{"formula": "AlScCO", "sg": "P-3m1, No. 164", "xc": "HSE06 hybrid DFT", "Nv*K* (electrons, HSE06)": 4.3, "effective mass m* of electrons along the axis of smallest mass from the HSE06 hybrid functional [m_e]": 0.55, "effective mass m* of electrons along the axis of largest mass from the HSE06 hybrid functional [m_e]": 1.06, "minimum vertical separation between the two lowest conduction bands near the CBM (HSE06) [eV]": 1.08, "assured HSE06 conduction-band complexity factor": 4.3, "assured electron density-of-states effective mass (HSE06) [m_e]": 1.72}
{"formula": "ZnGaON", "sg": "P3m1", "xc": "HSE06 hybrid DFT", "Nv*K* (electrons, HSE06)": 1, "effective mass m* of electrons along the axis of smallest mass from the HSE06 hybrid functional [m_e]": 0.21, "effective mass m* of electrons along the axis of largest mass from the HSE06 hybrid functional [m_e]": 0.24, "assured HSE06 conduction-band complexity factor": 1, "assured electron density-of-states effective mass (HSE06) [m_e]": 0.22, "minimum direct CB1–CB2 splitting near the CBM (HSE06, up to 5 eV) [eV]": 3.62}
{"formula": "ScSbSe3", "sg": "R3m", "xc": "HSE06 hybrid DFT", "Nv*K* (electrons, HSE06)": 1.4, "effective mass m* of electrons along the axis of smallest mass from the HSE06 hybrid functional [m_e]": 0.46, "effective mass m* of electrons along the axis of largest mass from the HSE06 hybrid functional [m_e]": 0.90, "minimum vertical separation between the two lowest conduction bands near the CBM (HSE06) [eV]": 0.50, "assured HSE06 conduction-band complexity factor": 1.4, "assured electron density-of-states effective mass (HSE06) [m_e]": 0.68}
{"formula": "ZnGeF6", "sg": "Fm-3m, No. 225", "xc": "HSE06 hybrid DFT", "Nv*K* (electrons, HSE06)": 1, "effective mass m* of electrons along the axis of smallest mass from the HSE06 hybrid functional [m_e]": 0.45, "effective mass m* of electrons along the axis of largest mass from the HSE06 hybrid functional [m_e]": 0.45, "assured HSE06 conduction-band complexity factor": 1, "assured electron density-of-states effective mass (HSE06) [m_e]": 0.45}
{"formula": "Sc2CO", "sg": "R-3m, No. 166", "xc": "HSE06 hybrid DFT", "Nv*K* (electrons, HSE06)": 4.9, "effective mass m* of electrons along the axis of smallest mass from the HSE06 hybrid functional [m_e]": 0.23, "effective mass m* of electrons along the axis of largest mass from the HSE06 hybrid functional [m_e]": 0.30, "assured HSE06 conduction-band complexity factor": 4.9, "assured electron density-of-states effective mass (HSE06) [m_e]": 0.73, "minimum direct CB1–CB2 splitting near the CBM (HSE06, up to 5 eV) [eV]": 4.51}
{"formula": "AgCd2InS4", "sg": "Cm", "xc": "HSE06 hybrid DFT", "Nv*K* (electrons, HSE06)": 0.9, "effective mass m* of electrons along the axis of smallest mass from the HSE06 hybrid functional [m_e]": 0.17, "effective mass m* of electrons along the axis of largest mass from the HSE06 hybrid functional [m_e]": 0.19, "minimum vertical separation between the two lowest conduction bands near the CBM (HSE06) [eV]": 1.31, "assured HSE06 conduction-band complexity factor": 0.9, "assured electron density-of-states effective mass (HSE06) [m_e]": 0.17}
{"formula": "GaSi4As", "sg": "P63mc", "xc": "HSE06 hybrid DFT", "Nv*K* (electrons, HSE06)": 10.6, "effective mass m* of electrons along the axis of smallest mass from the HSE06 hybrid functional [m_e]": 0.25, "effective mass m* of electrons along the axis of largest mass from the HSE06 hybrid functional [m_e]": 0.75, "minimum vertical separation between the two lowest conduction bands near the CBM (HSE06) [eV]": 0.03, "assured HSE06 conduction-band complexity factor": 10.6, "assured electron density-of-states effective mass (HSE06) [m_e]": 1.57}
{"formula": "Ga2HgGe2Si4Se2", "sg": "P-3m1, No. 164", "xc": "HSE06 hybrid DFT", "Nv*K* (electrons, HSE06)": 3.4, "effective mass m* of electrons along the axis of smallest mass from the HSE06 hybrid functional [m_e]": 0.27, "effective mass m* of electrons along the axis of largest mass from the HSE06 hybrid functional [m_e]": 0.27, "minimum vertical separation between the two lowest conduction bands near the CBM (HSE06) [eV]": 0.15, "assured HSE06 conduction-band complexity factor": 0.9, "assured electron density-of-states effective mass (HSE06) [m_e]": 0.15}
{"formula": "Ga2CuAsS2", "sg": "I-4m2, No. 119", "xc": "HSE06 hybrid DFT", "Nv*K* (electrons, HSE06)": 0.9, "effective mass m* of electrons along the axis of smallest mass from the HSE06 hybrid functional [m_e]": 0.17, "effective mass m* of electrons along the axis of largest mass from the HSE06 hybrid functional [m_e]": 0.19, "minimum vertical separation between the two lowest conduction bands near the CBM (HSE06) [eV]": 1.7, "assured HSE06 conduction-band complexity factor": 0.9, "assured electron density-of-states effective mass (HSE06) [m_e]": 0.16}
{"formula": "ordered In0.5Ga0.5F3", "sg": "Fm-3m, No. 225", "xc": "HSE06 hybrid DFT", "Nv*K* (electrons, HSE06)": 1, "effective mass m* of electrons along the axis of smallest mass from the HSE06 hybrid functional [m_e]": 0.44, "effective mass m* of electrons along the axis of largest mass from the HSE06 hybrid functional [m_e]": 0.44, "assured HSE06 conduction-band complexity factor": 1, "assured electron density-of-states effective mass (HSE06) [m_e]": 0.43}
{"formula": "GaCd2CuS4", "sg": "Cm, No. 8", "xc": "HSE06 hybrid DFT", "Nv*K* (electrons, HSE06)": 0.9, "effective mass m* of electrons along the axis of smallest mass from the HSE06 hybrid functional [m_e]": 0.17, "effective mass m* of electrons along the axis of largest mass from the HSE06 hybrid functional [m_e]": 0.25, "minimum vertical separation between the two lowest conduction bands near the CBM (HSE06) [eV]": 1.38, "assured HSE06 conduction-band complexity factor": 0.9, "assured electron density-of-states effective mass (HSE06) [m_e]": 0.19}
{"formula": "InMg2AgTe4", "sg": "I-42m, No. 121", "xc": "HSE06 hybrid DFT", "Nv*K* (electrons, HSE06)": 0.9, "effective mass m* of electrons along the axis of smallest mass from the HSE06 hybrid functional [m_e]": 0.16, "effective mass m* of electrons along the axis of largest mass from the HSE06 hybrid functional [m_e]": 0.19, "minimum vertical separation between the two lowest conduction bands near the CBM (HSE06) [eV]": 1.09, "assured HSE06 conduction-band complexity factor": 0.9, "assured electron density-of-states effective mass (HSE06) [m_e]": 0.16}
{"formula": "SnCaLi2S4", "sg": "I-42m, No. 121", "xc": "HSE06 hybrid DFT", "Nv*K* (electrons, HSE06)": 0.9, "effective mass m* of electrons along the axis of smallest mass from the HSE06 hybrid functional [m_e]": 0.47, "effective mass m* of electrons along the axis of largest mass from the HSE06 hybrid functional [m_e]": 0.61, "minimum vertical separation between the two lowest conduction bands near the CBM (HSE06) [eV]": 1.31, "assured HSE06 conduction-band complexity factor": 0.9, "assured electron density-of-states effective mass (HSE06) [m_e]": 0.50}
{"formula": "ZnCuGePN4", "sg": "I-4, No. 82", "xc": "HSE06 hybrid DFT", "Nv*K* (electrons, HSE06)": 1, "effective mass m* of electrons along the axis of smallest mass from the HSE06 hybrid functional [m_e]": 0.33, "effective mass m* of electrons along the axis of largest mass from the HSE06 hybrid functional [m_e]": 0.34, "minimum vertical separation between the two lowest conduction bands near the CBM (HSE06) [eV]": 0.56, "assured HSE06 conduction-band complexity factor": 1, "assured electron density-of-states effective mass (HSE06) [m_e]": 0.33}
{"formula": "Ga2ZnSiN4", "sg": "I-42m, No. 121", "xc": "HSE06 hybrid DFT", "Nv*K* (electrons, HSE06)": 1, "effective mass m* of electrons along the axis of smallest mass from the HSE06 hybrid functional [m_e]": 0.27, "effective mass m* of electrons along the axis of largest mass from the HSE06 hybrid functional [m_e]": 0.28, "minimum vertical separation between the two lowest conduction bands near the CBM (HSE06) [eV]": 0.70, "assured HSE06 conduction-band complexity factor": 1, "assured electron density-of-states effective mass (HSE06) [m_e]": 0.27}
{"formula": "Bi2O3", "sg": "Fd-3m, No. 227", "xc": "HSE06 hybrid DFT", "Nv*K* (electrons, HSE06)": 1.9, "effective mass m* of electrons along the axis of smallest mass from the HSE06 hybrid functional [m_e]": 0.61, "effective mass m* of electrons along the axis of largest mass from the HSE06 hybrid functional [m_e]": 0.61, "minimum vertical separation between the two lowest conduction bands near the CBM (HSE06) [eV]": 0.00, "assured HSE06 conduction-band complexity factor": 1.9, "assured electron density-of-states effective mass (HSE06) [m_e]": 0.93}